Q: What does PBEsol give for SrSi₂ (space group P3̄m1, No. 164) (remark: without LO-TO splitting)?
A: The highest optical phonon frequency at Γ is 417 cm⁻¹.

Task: estimate the PBEsol result for the (010) surface of SiGe2N4 (space group P21/m) (4.5 Å film).
Answer: electron affinity 5.45 eV

Task: estimate the PBEsol result for a (001) film of MgPt2Al (about 10 Å thick (on the ordered crystal's own axes)) (remark: doubtful).
Answer: D(E) averaged from about 0.2 eV below to about 0.2 eV above EF 0.402 states/eV per atom

Q: What does LDA give for substitutional arsenic on the selenium site (site 2 of 4) in WMoSe₄ (space group P3̄m1, No. 164) (sublattice concentration 1/24) (remark: doubtful)?
A: The total magnetic moment per cell is 0.001 μ_B and the maximum site-projected spin moment is 0.000 μ_B.

Task: estimate the LDA result for a NiCoGe₂(010) slab (space group Pmc2₁, No. 26) (t_film = 11.9 Å).
Answer: D(E) averaged from about 0.2 eV below to about 0.2 eV above EF 0.409 states/eV per atom

Q: What does PBEsol give for MoWN₂ (space group P3̄m1, No. 164)?
A: The D(E) averaged from about 0.2 eV below to about 0.2 eV above EF is 0.434 states/eV per atom, the average band velocity magnitude at EF is 7.478 10⁵ m/s, the Hill-averaged shear modulus GH is 249.4 GPa, the Young's modulus E in the Hill approximation is 618.6 GPa, the c11 is 649.8 GPa and the c12 is 243.5 GPa.

Q: What does PBEsol give for N substituting for O (site 5 of 8) in SiO2 (space group P1) (12.5% N)?
A: The total magnetic moment per cell is 1 μ_B and the maximum site-projected spin moment is 0.522 μ_B.

Q: What does MACE-MPA-0+D3(BJ) (machine-learned potential) give for ZrHfSiGeO₈ (space group I4̄m2, No. 119)?
A: The formation energy per atom is -3.08 eV atom⁻¹.

Q: What does PBE give for the (001) surface of LiAlO2 (space group P41212) (7.9 Å film)?
A: The valence band maximum below the vacuum level is 6.28 eV.

Q: What does PBE give for an Al₂CTe(112̄0) slab (space group R3m, No. 160) (t_film = 5.4 Å)?
A: The electron affinity is 4.16 eV.

Q: What does PBEsol give for a neutral interstitial oxygen atom in B1 InN (calculated in a cell of 32 atoms)?
A: The largest displacement magnitude among host-lattice atoms is 0.678 Å.

Task: estimate the PBE result for a SnSi₂(110) slab (space group Imma, No. 74) (slab thickness 9.7 Å, H-passivated).
Answer: calculated band-gap energy 1.18 eV